DFT results

GeSi3 (P-4m2), Si-site Re, ordered alloy, Wyckoff 1c, site NN: 4 Si, d_avg = 2.36 Å / r2SCAN with HSE06 band edges (remark: this method missed its lab check on levels) / zero-phonon line (ZPL) for electron capture at q = 0 0.60 eV / lattice reorganization energy λ (e⁻ capture, initial q = 0) 0.08 eV / photoluminescence linewidth at 300 K for recombination of a conduction-band electron with the defect in charge state 0 0.15 eV
zinc-blende GaAs (F-43m), interstitial W / DD-RSH-CAM (remark: a lower state may be missing; this method missed its lab check on levels) / zero-phonon line (ZPL) for hole capture at q = 0 0.91 eV / lattice reorganization energy λ (h⁺ capture, initial q = 0) 0.18 eV / average phonon energy ⟨ħω⟩ for hole trapping at a defect of charge 0 24 meV / lower-bound Huang-Rhys factor for capture of a hole by the defect with charge 0 7.5 / ΔEb (classical, nonradiative hole capture, q = 0) 0.76 eV / Eem (radiative h⁺ capture, initial charge 0) 0.73 eV
Si2CN4 (silicon carbodiimide nitride) (Aea2), Mg in an interstitial position / DD-RSH-CAM (remark: a lower state may be missing; the carriers may be the host's own; this method missed its lab check on levels) / zero-phonon line (ZPL) for hole capture at q = +1 4.15 eV / lattice reorganization energy λ (h⁺ capture, initial q = +1) 2.38 eV / average phonon energy ⟨ħω⟩ for hole trapping at a defect of charge +1 111 meV / lower-bound Huang-Rhys factor for capture of a hole by the defect with charge +1 21.5 / ΔEb (classical, nonradiative hole capture, q = +1) 0.33 eV / Eem (radiative h⁺ capture, initial charge +1) 1.77 eV
Pb2ZrTiO6 (PZT 50/50) (R3m), Ru in an interstitial position / r2SCAN with HSE06 band edges (remark: a lower state may be missing) / zero-phonon line (ZPL) for hole capture at q = +1 2.16 eV / lattice reorganization energy λ (h⁺ capture, initial q = +1) 0.55 eV / average phonon energy ⟨ħω⟩ for hole trapping at a defect of charge +1 49 meV / lower-bound Huang-Rhys factor for capture of a hole by the defect with charge +1 11.1 / ΔEb (classical, nonradiative hole capture, q = +1) 1.18 eV / emission bandwidth at 300 K for hole capture by a center of charge +1 0.45 eV
2H-MoTe2 (P63/mmc), Re on Mo's site / DFT-HSE06 / zero-phonon line (ZPL) for hole capture at q = 0 0.74 eV / lattice reorganization energy λ (h⁺ capture, initial q = 0) 0.24 eV / average phonon energy ⟨ħω⟩ for hole trapping at a defect of charge 0 15 meV / lower-bound Huang-Rhys factor for capture of a hole by the defect with charge 0 15.3 / ΔEb (classical, nonradiative hole capture, q = 0) 0.27 eV / Eem (radiative h⁺ capture, initial charge 0) 0.50 eV
sinoite (disilicon dinitride oxide), F in an interstitial position / r2SCAN with HSE06 band edges (remark: a lower state may be missing) / zero-phonon line (ZPL) for electron capture at q = 0 5.35 eV / lattice reorganization energy λ (e⁻ capture, initial q = 0) 2.14 eV / photoluminescence linewidth at 300 K for recombination of a conduction-band electron with the defect in charge state 0 0.97 eV
B-Nb2O5 (C2/c), interstitial Li / r2SCAN with HSE06 band edges (remark: a lower state may be missing) / zero-phonon line (ZPL) for hole capture at q = 0 3.89 eV / lattice reorganization energy λ (h⁺ capture, initial q = 0) 0.70 eV / average phonon energy ⟨ħω⟩ for hole trapping at a defect of charge 0 91 meV / lower-bound Huang-Rhys factor for capture of a hole by the defect with charge 0 7.7 / ΔEb (classical, nonradiative hole capture, q = 0) 3.67 eV / emission bandwidth at 300 K for hole capture by a center of charge 0 0.61 eV
diamond cubic silicon (Fd-3m), Cd on a lattice site / DD-RSH-CAM / zero-phonon line (ZPL) for hole capture at q = -1 0.56 eV
sapphire (aluminium oxide), K in an interstitial position / DFT-HSE06 (remark: a lower state may be missing; the carriers may be the host's own; this method missed its lab check on levels) / zero-phonon line (ZPL) for hole capture at q = 0 7.35 eV / lattice reorganization energy λ (h⁺ capture, initial q = 0) 1.58 eV / average phonon energy ⟨ħω⟩ for hole trapping at a defect of charge 0 69 meV / lower-bound Huang-Rhys factor for capture of a hole by the defect with charge 0 23.0 / ΔEb (classical, nonradiative hole capture, q = 0) 5.26 eV / Eem (radiative h⁺ capture, initial charge 0) 5.77 eV
alpha-quartz SiO2 (P3221), interstitial Li / DFT-HSE06 (remark: a lower state may be missing; this method missed its lab check on levels) / zero-phonon line (ZPL) for hole capture at q = 0 7.44 eV / lattice reorganization energy λ (h⁺ capture, initial q = 0) 3.18 eV / average phonon energy ⟨ħω⟩ for hole trapping at a defect of charge 0 70 meV / lower-bound Huang-Rhys factor for capture of a hole by the defect with charge 0 45.5 / ΔEb (classical, nonradiative hole capture, q = 0) 1.43 eV / Eem (radiative h⁺ capture, initial charge 0) 4.26 eV
cubic yttrium(III) oxide (Ia-3), Mo in an interstitial position / r2SCAN with HSE06 band edges (remark: a lower state may be missing; an unsure finite-size correction; a charge may not be stable) / zero-phonon line (ZPL) for hole capture at q = +2 2.95 eV / lattice reorganization energy λ (h⁺ capture, initial q = +2) 0.91 eV / average phonon energy ⟨ħω⟩ for hole trapping at a defect of charge +2 58 meV / lower-bound Huang-Rhys factor for capture of a hole by the defect with charge +2 15.5 / ΔEb (classical, nonradiative hole capture, q = +2) 1.15 eV / emission bandwidth at 300 K for hole capture by a center of charge +2 0.60 eV
3R-molybdenum(IV) sulfide, Mo-site Cu / DFT-HSE06 (remark: this method missed its lab check on levels) / zero-phonon line (ZPL) for electron capture at q = 0 1.06 eV / lattice reorganization energy λ (e⁻ capture, initial q = 0) 0.04 eV / PL peak position for radiative electron capture by the 0 charge state 1.02 eV / photoluminescence linewidth at 300 K for recombination of a conduction-band electron with the defect in charge state 0 0.10 eV
YAl3N4 (Cm), Al-site Ni, ordered-alloy cell, site 2a, N coordination number 4, mean interatomic distance to these N atoms 1.96 Å / r2SCAN with HSE06 band edges (remark: this method missed its lab check on levels) / zero-phonon line (ZPL) for electron capture at q = 0 2.19 eV / lattice reorganization energy λ (e⁻ capture, initial q = 0) 0.73 eV / average vibrational quantum for electron capture by a centre of charge 0 63 meV / classical electron capture barrier for charge state 0 0.73 eV / photoluminescence linewidth at 300 K for recombination of a conduction-band electron with the defect in charge state 0 0.55 eV
cubic scandium(III) oxide (Ia-3), As in an interstitial position / r2SCAN with HSE06 band edges (remark: a lower state may be missing; an unsure finite-size correction) / zero-phonon line (ZPL) for hole capture at q = +2 2.98 eV / lattice reorganization energy λ (h⁺ capture, initial q = +2) 2.07 eV / average phonon energy ⟨ħω⟩ for hole trapping at a defect of charge +2 35 meV / lower-bound Huang-Rhys factor for capture of a hole by the defect with charge +2 58.9 / ΔEb (classical, nonradiative hole capture, q = +2) 0.10 eV / emission bandwidth at 300 K for hole capture by a center of charge +2 0.83 eV
zinc-blende boron phosphide (F-43m), P-site Cl / r2SCAN with HSE06 band edges / zero-phonon line (ZPL) for electron capture at q = +2 1.27 eV
h-BN (P63/mmc), Ge on B's site / DFT-HSE06 (remark: this method missed its lab check on levels) / zero-phonon line (ZPL) for hole capture at q = 0 2.95 eV / lattice reorganization energy λ (h⁺ capture, initial q = 0) 1.65 eV / average phonon energy ⟨ħω⟩ for hole trapping at a defect of charge 0 61 meV / lower-bound Huang-Rhys factor for capture of a hole by the defect with charge 0 27.2 / ΔEb (classical, nonradiative hole capture, q = 0) 0.26 eV / Eem (radiative h⁺ capture, initial charge 0) 1.30 eV
wurtzite GaN (P63mc), interstitial Ni / r2SCAN with HSE06 band edges (remark: a lower state may be missing) / zero-phonon line (ZPL) for electron capture at q = +2 1.95 eV / lattice reorganization energy λ (e⁻ capture, initial q = +2) 0.88 eV / average vibrational quantum for electron capture by a centre of charge +2 50 meV / HR factor S, lower limit (e⁻ capture, charge state +2) 17.4 / classical electron capture barrier for charge state +2 0.33 eV / photoluminescence linewidth at 300 K for recombination of a conduction-band electron with the defect in charge state +2 0.57 eV
3C-silicon carbide (F-43m), K in an interstitial position / DFT-HSE06 (remark: a lower state may be missing; this method missed its lab check on levels) / zero-phonon line (ZPL) for hole capture at q = 0 2.04 eV / lattice reorganization energy λ (h⁺ capture, initial q = 0) 0.21 eV / average phonon energy ⟨ħω⟩ for hole trapping at a defect of charge 0 87 meV / lower-bound Huang-Rhys factor for capture of a hole by the defect with charge 0 2.4 / ΔEb (classical, nonradiative hole capture, q = 0) 4.01 eV / Eem (radiative h⁺ capture, initial charge 0) 1.83 eV
beta-silicon nitride (P6_3/m), Zn in an interstitial position / DFT-HSE06 (remark: a lower state may be missing; this method missed its lab check on levels) / zero-phonon line (ZPL) for hole capture at q = 0 3.03 eV / lattice reorganization energy λ (h⁺ capture, initial q = 0) 0.82 eV / average phonon energy ⟨ħω⟩ for hole trapping at a defect of charge 0 74 meV / ΔEb (classical, nonradiative hole capture, q = 0) 1.50 eV / Eem (radiative h⁺ capture, initial charge 0) 2.21 eV / emission bandwidth at 300 K for hole capture by a center of charge 0 0.61 eV
2H-WSe2 (P63/mmc), Bi on W's site / DFT-HSE06 (remark: a lower state may be missing; this method missed its lab check on levels) / zero-phonon line (ZPL) for electron capture at q = 0 0.97 eV / lattice reorganization energy λ (e⁻ capture, initial q = 0) 0.03 eV / PL peak position for radiative electron capture by the 0 charge state 0.94 eV / photoluminescence linewidth at 300 K for recombination of a conduction-band electron with the defect in charge state 0 0.09 eV
Dy2O3 (dysprosium(III) oxide) (Ia-3), Dy-site W, Wyckoff 8a site, 6-fold coordinated by O, mean neighbour distance 2.28 Å / r2SCAN with HSE06 band edges / zero-phonon line (ZPL) for hole capture at q = +2 2.74 eV / lattice reorganization energy λ (h⁺ capture, initial q = +2) 1.06 eV / average phonon energy ⟨ħω⟩ for hole trapping at a defect of charge +2 72 meV / lower-bound Huang-Rhys factor for capture of a hole by the defect with charge +2 14.7 / ΔEb (classical, nonradiative hole capture, q = +2) 0.67 eV / emission bandwidth at 300 K for hole capture by a center of charge +2 0.69 eV
AlSb (F-43m), interstitial Ni / DFT-HSE06 (remark: a lower state may be missing; this method missed its lab check on levels) / zero-phonon line (ZPL) for electron capture at q = +1 1.26 eV / lattice reorganization energy λ (e⁻ capture, initial q = +1) 0.20 eV / average vibrational quantum for electron capture by a centre of charge +1 33 meV / HR factor S, lower limit (e⁻ capture, charge state +1) 6.0 / classical electron capture barrier for charge state +1 1.39 eV / PL peak position for radiative electron capture by the +1 charge state 1.06 eV
hexagonal lanthanum(III) oxide (P-3m1), La-site Ce / DD-RSH-CAM (remark: not checked against measurements) / zero-phonon line (ZPL) for hole capture at q = 0 3.53 eV / lattice reorganization energy λ (h⁺ capture, initial q = 0) 1.57 eV / average phonon energy ⟨ħω⟩ for hole trapping at a defect of charge 0 56 meV / lower-bound Huang-Rhys factor for capture of a hole by the defect with charge 0 27.9 / ΔEb (classical, nonradiative hole capture, q = 0) 0.61 eV / Eem (radiative h⁺ capture, initial charge 0) 1.96 eV
cristobalite-like germanium diselenide (I-42d), Se-site Cl / DD-RSH-CAM (remark: a charge may not be stable; this method missed its lab check on levels) / zero-phonon line (ZPL) for hole capture at q = 0 1.60 eV / lattice reorganization energy λ (h⁺ capture, initial q = 0) 0.90 eV / average phonon energy ⟨ħω⟩ for hole trapping at a defect of charge 0 18 meV / lower-bound Huang-Rhys factor for capture of a hole by the defect with charge 0 51.2 / ΔEb (classical, nonradiative hole capture, q = 0) 0.14 eV / Eem (radiative h⁺ capture, initial charge 0) 0.70 eV